bare W(110), reaction HfCp(NMe2)3 → C11H22HfN3* + H* (by C-H scission; HfCp(NMe2)3 = (cyclopentadienyl)tris(dimethylamido)hafnium) at a full inhibitor layer of pyridine (bound by pyridine → C5H4N* + ½ H2; 4.7 per nm²), 1.48 nm² cell by r²SCAN+rVV10 (remark: not checked against measurements; a product has no bond to the surface, and might desorb) => energy of the adsorbed products relative to the separated reactants 0.70 eV
CHNH(ads) → CNH(ads) + H(ads) on Si-terminated NiSi₂(111) by RPBE//rev-vdW-DF2 (remark: not checked against measurements) => reaction energy for separately adsorbed reactants and products 0.60 eV
reaction Ni(EtCp)* → Ni* + (EtCp)* on Al/Ni-terminated NiAl(110) by RPBE//rev-vdW-DF2 (remark: this method puts whole depositions too far uphill) => reaction energy for separately adsorbed reactants and products 1.81 eV
elementary step AlCl2F* → AlCl2* + F* at the Al/Rh-terminated (110) surface of RhAl by r²SCAN+rVV10//rev-vdW-DF2 (remark: this method puts whole depositions too far uphill) => reaction energy for separately adsorbed reactants and products 0.75 eV
splitting of an adsorbed H₂O₂ molecule into 2 OH adspecies on Rh(111) by RPBE//rev-vdW-DF2 (remark: not checked against measurements) => reaction energy for separately adsorbed reactants and products -2.35 eV
loss of one H atom from adsorbed CH₂CHCCH to the Ru(10-15) surface, leaving CH₂CHCC* and H* by RPBE//rev-vdW-DF2 (remark: not checked against measurements) => reaction energy for separately adsorbed reactants and products -0.57 eV
the reaction CCHO* → CCO* + H* on Mo(321) by optB88-vdW//rev-vdW-DF2 (remark: not checked against measurements) => reaction energy for separately adsorbed reactants and products -0.05 eV
OH-terminated amorphous SiO₂ (4.1 OH nm⁻²), reaction O-H* + HfI4 → O-HfI3* + HI at a full inhibitor layer of butylphosphonic acid (bound by BuPO3H2 + OH* → PC4H10O3* + H2O; 3.4 per nm²), 1.45 nm² cell by ωB97M-V//r²SCAN+rVV10 (remark: not checked against measurements; one patch of a glass that a learned potential made; the separated products may be too high; the slab has a lower form) => net reaction energy with reactants and products at infinite separation -0.18 eV
OH-terminated amorphous HfO₂ (6.7 OH nm⁻²), reaction [C5HF6O2]* + HfCp(NMe2)3 → NMe2* + [C5HF6O2]Hf(C5H5)(NMe2)2* (HfCp(NMe2)3 = (cyclopentadienyl)tris(dimethylamido)hafnium) at a full inhibitor layer of hexafluoroacetylacetone (enol) (bound by Hhfac + OH* → C5HO2F6* + H2O; 2.5 per nm²), less one molecule per cell,, 1.19 nm² cell by optB88-vdW//r²SCAN+rVV10 (remark: not checked against measurements; one patch of a glass that a learned potential made; the reference layer relaxed to a lower form) => energy of the adsorbed products relative to the separated reactants -0.43 eV
dimerized Si(100)-(2×1) surface saturated with one H atom per dimer atom, reaction Si-H* + SnCl4 → Si-Cl* + SnHCl3, 1.18 nm² cell by optB88-vdW//r²SCAN+rVV10 (remark: not checked against measurements) => energy of the adsorbed products relative to the separated reactants -0.61 eV, net reaction energy with reactants and products at infinite separation -0.24 eV, desorption energy of the gaseous by-product 0.37 eV
amorphous Al2O3, reaction Al-O + CH3OH → Al-OCH3 + H-O of one molecule with one Al-O bond, at one 1.77 Å bond picked as typical, with the attacked Al bonded to 5 O, and the leaving O to 3 Al at angles of 127° and 130° to the bond by PBE0-D3(BJ) on r²SCAN+rVV10 geometries (remark: the same calculation in r2SCAN+rVV10 missed its lab check on reaction energies; a learned potential made the glass; other bonds change too; the search is unsure in glasses with a metal; the molecule splits at another bond first) => energy of reaction from the separated gas molecule and glass, negative when energetically favored 1.95 eV
CH₂OH* → CHOH* + H* step on the Al-terminated γ-TiAl(110) slab by rev-vdW-DF2 (remark: not checked against measurements) => reaction energy for separately adsorbed reactants and products -0.15 eV
reaction Hf(N(CH3)2)2(NH2)* → Hf(N(CH3)2)(NH2)* + N(CH3)2* on Hf/N-terminated HfN(100) by optB88-vdW//rev-vdW-DF2 (remark: this method puts whole depositions too far uphill; the program warned about an electronic state) => reaction energy for separately adsorbed reactants and products 0.14 eV
F–P bond scission of PF* to F* + P* over Co(0001) by RPBE//rev-vdW-DF2 (remark: not checked against measurements) => reaction energy for separately adsorbed reactants and products -0.01 eV
hydrogenated amorphous SiCN with 39 atomic percent hydrogen (simulated as Si₃₆N₂₂C₂₈H₅₄), reaction Si-H + HF → Si-F + H2 of one molecule with one Si-H bond, at one 1.49 Å bond picked for a low transition state, with the attacked Si bonded to 1 H, 2 N and 1 C, and the leaving H to 1 Si by PBE0-D3(BJ) on r²SCAN+rVV10 geometries (remark: the same calculation in r2SCAN+rVV10 missed its lab check on reaction energies; the glass is a bond-switching model) => E_products − E_reactants (free molecule and empty glass as reactants, byproduct removed to the gas phase) -1.42 eV
the reaction iPr-amd* → CH3CH(CH3)NCCH3* + CH3CH(CH3)N* on Al-terminated θ-CuAl2(001), iPr-amd: N,N'-diisopropylacetamidinate by optB88-vdW//rev-vdW-DF2 (remark: not checked against measurements) => reaction energy for separately adsorbed reactants and products -1.08 eV
elementary step CH₃CH(CH₃)NC(CH₃)NC(CH)CH₃* → CH₃CH(CH₃)NC(CH₃)N* + CH₃CCH* on CoSi(100) with mixed Co/Si termination by RPBE//rev-vdW-DF2 (remark: not checked against measurements) => reaction energy for separately adsorbed reactants and products -0.37 eV
the reaction SiCl2F* → SiClF* + Cl* on Si-terminated tetragonal MoSi2(112) by r²SCAN+rVV10//rev-vdW-DF2 (remark: not checked against measurements) => reaction energy for separately adsorbed reactants and products -0.27 eV
amorphous Si₃N₄ surface with 4.3 NH₂ nm⁻² and 4.3 NH nm⁻², reaction SiMe3(NHSiMe3) → hmds* + H* (by N-H scission, opening one of the surface's Si-N bonds; SiMe3(NHSiMe3) = hexamethyldisilazane), 1.16 nm² cell by r²SCAN+rVV10 (remark: not checked against measurements; its edge-sharing tetrahedra may be unusually reactive; one patch of a glass that a learned potential made; the slab has a lower form) => reaction energy with the products still adsorbed and the surface annealed, referenced to the separated reactants -0.07 eV
clean TiN(100) surface, reaction Ru(tmm)(CO)3 → Ru(tmm)(CO)2* + CO* (Ru(tmm)(CO)3 = tricarbonyl(trimethylenemethane)ruthenium) at a full inhibitor layer of benzenethiol (bound by PhSH → C6H5S* + ½ H2; 2.8 per nm²), less one molecule per cell,, 1.78 nm² cell by optB88-vdW//r²SCAN+rVV10 (remark: not checked against measurements) => energy of the adsorbed products relative to the separated reactants -0.92 eV
SiClI₂* dissociation to SiI₂* + Cl* over Si-terminated TiSi(210) (lattice constants b < c < a) by rev-vdW-DF2 (remark: not checked against measurements; a bond is so stretched that an adsorbate may be little more than its pieces) => reaction energy for separately adsorbed reactants and products -0.24 eV
surface reaction Al(N(CH₃)₂)2(ads) + TiF₄(ads) → Al(N(CH₃)₂)2F(ads) + TiF₃(ads) on Al-terminated Al₃Ti(110) by r²SCAN+rVV10//rev-vdW-DF2 (remark: this method puts whole depositions too far uphill; may include the slab's own magnetism) => reaction energy for separately adsorbed reactants and products 0.26 eV
reaction Ni(tmeda)* → Ni(CH3N(CH3)CH2CHN(CH3)CH3)* + H* on Ni(111), tmeda: tetramethylethylenediamine by RPBE//rev-vdW-DF2 (remark: this method puts whole depositions too far uphill) => reaction energy for separately adsorbed reactants and products 0.51 eV
bimolecular surface reaction of IrCl(CO)₃ and Si(CH₃)₃ adsorbates to Ir(CO)₃ and SiCl(CH₃)₃ adsorbates on the (111) face of iridium by r²SCAN+rVV10//rev-vdW-DF2 (remark: this method puts whole depositions too far uphill) => reaction energy for separately adsorbed reactants and products 0.73 eV